Simulation summary

r²SCAN+D4 gives trigonal Mg3Zn2CdS3Se3 in P31m (+2.4% uniaxial strain along [0001]) a volume of 23.7 Å³/atom. DFT (LDA) predicts that a 2D sheet of GeSb2S4 (on the lattice of GeSb2Se4) (remark: doubtful) has a D(E) averaged from about 0.2 eV below to about 0.2 eV above EF of 0.139 states/eV per atom. DFT-PBE gives hexagonal MoP (molybdenum phosphide) in P-6m2 (at 2.5 GPa) a lattice constant a of 3.227 Å, a lattice parameter c of 3.187 Å, a crystal density of 7.334 g/cm3, a mean NN distance of 2.452 Å, a shortest bond length from Mo to its first coordination sphere of 2.452 Å and a longest Mo–neighbour distance in the first coordination sphere of 2.452 Å. In experiments on MoP (P-6m2) at ambient pressure, the density is 7.34 g/cm³. In experiments on MoP (hP2, P-6m2) at ambient pressure, a = 3.23 Å. DFT-PBE predicts that Zn2SnSiO6 in R3 has a volume of 10.2 Å³/atom. DFT-PBE gives LiZnN in F-43m a bulk modulus B of 114 GPa. DFT-PBEsol predicts that tetragonal InGa2B2P5 in I-4m2 (+1% biaxial strain in the (001) plane) has an out-of-plane strain normal to (001) of -0.749 %. PBE+U gives monoclinic Gd2Ni5B4 in C2/m a magnetic moment per atom of 1.30 Bohr magnetons per atom. DFT (LDA) predicts that monoclinic ordered Si0.5Ge2.5N4 in Pm (-1.5% biaxial strain in the (001) plane) (remark: doubtful) has a directionally averaged hole effective mass (harmonic mean) of 6.274 m_0. DFT-PBE gives rhombohedral MnS (manganese sulfide) in R-3m (-2.25% biaxial strain in the (0001) plane) a magnetic moment per atom of 0.00 Bohr magnetons per atom. DFT-PBEsol predicts that orthorhombic ordered Mg0.5Zn0.5O in Pmn2_1 (-1% biaxial strain in the (001) plane) has a lattice constant a of 3.236 Å, a lattice parameter b of 5.551 Å, a lattice parameter c of 5.230 Å, a crystal density of 4.302 g/cm3, a mean NN distance of 1.962 Å and a shortest bond length from Zn to its first coordination sphere of 1.965 Å. DFT-PBE gives hexagonal close-packed manganese a crystal density of 8.530 g/cm3, a mean NN distance of 2.465 Å, a lattice constant a of 2.481 Å, a lattice parameter c of 4.013 Å and an average distance from the Mn site to its 12 nearest neighbors of 2.473 Å. In the lab, Mn (α, body-centered cubic, I-43m) shows a density of 7.44 g/cm³. DFT-PBE predicts that MnP-type iridium monosilicide in Pnma (+2.25% shear strain between [100] and [010]) has a D(E) averaged from about 0.2 eV below to about 0.2 eV above EF of 0.401 states/eV per atom, a strain energy of 2.158 meV per atom and a shear stress component of 2.124 GPa.